Calculated properties

Q: What does rev-vdW-DF2 give for the reaction Hf(N(CH3)2)3Cp(NH)* → Hf(N(CH3)2)3(Cp)* + NH* on Hf/N-terminated HfN(100) (remark: this method missed its lab check; a much lower path may exist)?
A: The forward activation barrier from the adsorbed reactant is 3.20 eV.

Q: What does rev-vdW-DF2 give for the Al(C$_{2}$H$_{5}$)$_{2}$I* → Al(C$_{2}$H$_{5}$)$_{2}$* + I* step on the (101) face of Al/Cu-terminated θ-CuAl$_{2}$ (remark: this method puts whole depositions too far uphill; a bond is so stretched that an adsorbate may be little more than its pieces)?
A: The reaction energy with each species adsorbed separately is 0.09 eV.

Task: estimate the HSE06 on r²SCAN geometries result for an In atom (bonded to 4 O at 2.06 to 2.09 Å) in a-In-Zn-O (cation ratio In:Zn = 1:1) (defect-free, melt-quenched sample 5) (remark: such values missed their lab check, which had only other elements; a learned potential made the glass).
Answer: ¹¹⁵In nuclear quadrupole coupling constant (C_Q) -219 MHz

Q: What does harmonic transition-state theory on RPBE//rev-vdW-DF2 give for CH$_{4}$* → CH$_{3}$* + H* on Al/Co-terminated CoAl(110) with 7.7 CH$_{3}$/nm² preadsorbed (in-plane cell area 0.91 nm²) (remark: the barrier may be too high, as the path starts above the reactants' lowest state; the program warned about an electronic state)?
A: The log₁₀ of the forward rate constant k$_{f}$ (s⁻¹) at 200 °C is -10.5, the log₁₀ of the forward rate constant k$_{f}$ (s⁻¹) at 300 °C is -7.1, the log₁₀ of the forward rate constant k$_{f}$ (s⁻¹) at 400 °C is -4.6 and the log10(reaction probability per collision from the gas) at 300 °C, site blocking by the layer ignored is -20.3.

Q: What does DFT (r2SCAN) give for an O atom (bonded to 1 In, 2 Ga and 1 Zn; 2.92 Å from the defect) at an O vacancy holding two H (charge +2; as one H on metal and a hydroxyl; the missing O was bonded to 1 In, 1 Ga and 1 Zn; nearest metals Zn at 1.9 Å, Ga at 2.1 Å, In at 2.9 Å, Ga at 3.3 Å and Ga at 3.3 Å) in amorphous indium gallium zinc oxide with an atomic ratio of In:Ga:Zn = 1:2:1 (remark: such values missed their lab check; a learned potential made the glass; the sign means little, as η is near 1)?
A: The NQCC C_Q for ¹⁷O is -2.56 MHz and the η$_{Q}$ is 0.99.

Q: What does r²SCAN on HSE06 geometries give for B on the Al site next to C on the N site in AlN (charge +2, spin 1/2, about Cs symmetry, nucleus: Al with 4 N at 1.88 to 1.93 Å, 4.97 Å from the atom with the most spin, mean of 2 alike) (remark: the sign means little, as η is near 1)?
A: The ²⁷Al quadrupolar coupling constant is 2.33 MHz.

Q: What does rev-vdW-DF2 give for adsorbed CH$_{3}$ on Ir(111) with preadsorbed Cl at 7.8 atoms/nm² (in-plane cell area 1.03 nm²) (remark: the layer rearranges into a higher form than its reference, and a lower one may exist; the search may have missed a lower arrangement of the layer)?
A: The net atoms-in-molecules (AIM) charge of the adsorbate is -0.05 e, the work function change upon adsorption, ΔΦ is -0.13 eV and the highest-frequency harmonic mode of the adsorbate is 3060 1/cm.

Q: What does hybrid DFT (HSE06) give for a Si dangling bond (backed by three Si, a centre of the Pb family) near the interface of Si$_{4}$O$_{5}$N$_{2}$ on (001) silicon (0.9 Å into the Si from interface 1, total charge +1, reaction: Si-H → bare Si + H on a nearby anion) (remark: one path at one site in one model; this method missed its lab check)?
A: The FS energy w.r.t. neutral passivated site + h⁺ at E$_{VBM}$(Si) is 1.25 eV.

Task: estimate the DFT (LDA) result for perovskite CaTiO$_{3}$:La,Sc (1 La_Ca + 1 Sc_Ti per 8 f.u.) (1 SQS cell, unstressed, sp. gr. P1, a$_{pc}$ ≤ b$_{pc}$ ≤ c$_{pc}$, monodomain, 0 K, const. strain) (remark: the same calculation in r2SCAN+rVV10 missed its lab check; the perovskite cell's tilts and polarity may come from its cation order; functionals disagree on how polar it is; the cell is polar, so this may be a frozen ferroelectric's response; r2SCAN+rVV10 overestimates undoped CaTiO3's permittivity).
Answer: minimum principal static relative permittivity 156, median eigenvalue of the static permittivity tensor ε$_{s}$ 203 and maximum static dielectric eigenvalue ε$_{max}$ 362

Q: What does r²SCAN+rVV10//rev-vdW-DF2 give for the sublimation 1/2 Ga2(C3H7S)6(s) → GaC9H21S3(g) (C3H7S has SMILES CC(C)[S-]) (molecular crystal in P$\bar{1}$, 1 formula unit in the primitive cell, hypothetical structure modelled on the Al analogue, disorder replaced by one ordered configuration) (remark: the same calculation in rev-vdW-DF2 missed its lab check on differences between like compounds)?
A: The molar sublimation enthalpy Δ_subH_m(298 K) is 143.6 kJ/mol.

Task: estimate the PBEsol ΔSCF on r²SCAN+rVV10 geometries result for an F atom (bonded to C; one of 2 alike) of intact adsorbed CHF3 on fluorinated ($\bar{1}$11) surface of monoclinic HfO$_{2}$ with 18.3 F atoms per nm² (coverage 0.76 × 10¹⁴ cm⁻²) (remark: not checked against measurements; the surface is metastable, as it has a lower form).
Answer: ΔBE(F 1s) vs. F bonded to C in CHF$_{3}$(g) -0.24 eV

Q: What does HSE06-D3(BJ)//r²SCAN+rVV10 give for the etch step *OH + *OH → *O + H2O(g) (H2O forming from OH and a neighbouring OH; once the site has reacted with 2 HF) on SnO$_{2}$(110) (rutile, P4_2/mnm, clean surface) (simulation cell of 1.29 nm²) (remark: not checked against measurements; sensitive to the slab's thickness; the initial surface may have a lower form)?
A: The energy barrier is 2.33 eV and the reverse barrier from the adsorbed products is 0.80 eV.

Q: What does ωB97M-V//r²SCAN+rVV10 give for the reaction Y(HCOO)3* → Y vacancy + Y(HCOO)3(g) at a top Y atom (originally bonded to 3 O and 3 F) on fluorinated bixbyite Y2O3(111), with 3.1 F per nm² (1.94 nm² cell) (remark: not checked against measurements; a state may be metastable)?
A: The E$_{des}$(etch product) is 7.95 eV.

Task: estimate the BEEF-vdW + harmonic transition-state theory on rescaled rev-vdW-DF2 geometries and vibrations result for outward S diffusion at Ru(10$\bar{1}$1) (1.5 S nm⁻², emergence from the most stable subsurface site (2.15–4.3 Å deep) to the most stable surface site) (remark: not checked against measurements; a host atom moved far off its site; the saddle leads to a state with a displaced host atom).
Answer: common logarithm of the first-order rate constant (s⁻¹) at 200 °C 9.8, common logarithm of the first-order rate constant (s⁻¹) at 300 °C 10.4 and common logarithm of the first-order rate constant (s⁻¹) at 400 °C 10.8

Task: estimate the CCSD(T)//ωB97X-D3(BJ) result for the gas-phase dissociative electron attachment e⁻ + Htriaz → triaz⁻ + H (parent molecule: 1,3-diisopropyltriazene, triaz: the neutral radical of the 1,3-diisopropyltriazenido ligand) (remark: not checked against measurements).
Answer: thermochemical onset at 0 K 1.95 eV

Q: What does hybrid DFT (HSE06) give for C on the O site next to the Cu interstitial in low quartz (SiO$_{2}$) (spin magnetic moments of 1 and 2 μB in charge states +2 and +1, respectively) (remark: may be a broken-symmetry spin state; the spin is unsure)?
A: The (2+/+) charge transition level above the VBM is 0.98 eV and the (2+/+) charge transition level below the CBM is 6.84 eV.

Task: estimate the DD-r²SCAN result for Au on Si's site in zinc-blende SiGe [F-43m] (an ordered alloy, net spin 0 μB at charge -1 and 1 μB at charge -2) (remark: the spin is unsure; the same atoms are lower as another defect).
Answer: mass-weighted lattice relaxation ΔQ between the -1 and -2 charge states 1.93 amu^½ Å and max. atomic displacement, -1/-2 0.08 Å

Task: estimate the PBE0-D3(BJ) on r²SCAN+rVV10 geometries result for the reaction Si-O + H2S → Si-SH + H-O of one molecule with one Si-O bond in Si$_{36}$O$_{75}$H$_{6}$ model of amorphous SiO$_{2}$ with a 1:6 OH-to-Si ratio (for one 1.61 Å Si–O bond chosen for its low-energy transition state, attacked Si coordinated by 4 O, leaving O by 2 Si, Si–O–Si angle 140°) (remark: not checked against measurements; the glass is a bond-switching model).
Answer: ΔE(free molecule + empty glass → pre-reaction complex) -0.53 eV

Q: What does hybrid DFT (HSE06) give for C on O's site next to La on Hf's site in HfZrO4 [Pc] (an ordered alloy, in its lowest form at each charge) (remark: not checked against measurements)?
A: The relaxation volume at charge +1, Fermi level at the top of the valence band is 17.2 Å³, the relaxation volume at charge +1, Fermi level at the bottom of the conduction band is 18.9 Å³, the slope of defect formation energy vs. (001) biaxial tensile strain, charge state +1, Fermi level at VBM is -419 meV/% and the dE_f/dε (uniaxial stress ∥ [100], tensile ε > 0, q = +1, E$_{F}$ = E$_{VBM}$) is -253 meV/%.

Task: estimate the DFT (r2SCAN) result for an O atom (bonded to 3 Ga; 2.88 Å from the defect) at interstitial H (charge -1; as a hydroxyl; nearest metals Ga at 2.3 Å, Ga at 2.4 Å, Ga at 2.6 Å, Ga at 3.0 Å and In at 3.3 Å) in a-In-Ga-O (cation ratio In:Ga = 1:2) (remark: such values missed their lab check; a learned potential made the glass; metals trap two of the electrons, and in HSE06 such forms are almost never as stable as charge +1).
Answer: NQCC C_Q for ¹⁷O 5.23 MHz and η$_{Q}$ 0.07

Q: What does rev-vdW-DF2 give for solid Fe(C17H23)2 (C17H23 has SMILES Cc1ccc(C)[c-]2c(C(C)C)cc(C(C)C)c12) (molecular crystal, space group P-1, 4 formula units per primitive cell)?
A: The ρ is 1.242 g/cc.

Q: What does LDA on PBEsol geometries give for C atoms randomly occupying interstitial sites in NiSi [Pnma, orthorhombic] (12.0 defects/100 lattice sites, MLIP-chosen starting site) (remark: the interstitials may not be on their most stable site; the lattice partly rebuilt itself on relaxing; a cell changed shape, which a film might not allow)?
A: The per-interstitial energy change if relaxed from the site found by a DFT search instead is -0.04 eV.

Q: What does PBEsol on rescaled r²SCAN geometries give for a freestanding nanowire (growth direction [100], diameter 0.63 nm) of Pt$_{2}$Si [I4/mmm, tetragonal] (longitudinal transport at 300 K, one 8-atom Pt$_{5}$Si$_{3}$ unit per period) (remark: not checked against measurements; partly reconstructed from the ideal cut; gapped, so only thermal carriers conduct and the value is very unsure)?
A: The ballistic conductance G$_{b}$ is 1.28 G₀, the ballistic conductance normalised to cross-sectional area is 0.318 ×10¹⁵ S/m², the ballistic conductance per unit area relative to bulk is 0.636 and the bulk-normalized conductivity (CRTA, same τ as bulk) is 0.408.

Q: What does RPBE on r²SCAN geometries give for Cr on the Si site in TiSi$_{2}$ [Cmcm, orthorhombic] (lowest-energy inequivalent site, rich limits bounded by the elemental phases or spontaneous vacancy formation, competing compounds not considered) (remark: not checked against measurements)?
A: The dissolution energy of Cr from bulk Cr (Ti-rich) is 0.32 eV and the dissolution energy of Cr from bulk Cr (Si-rich) is 1.01 eV.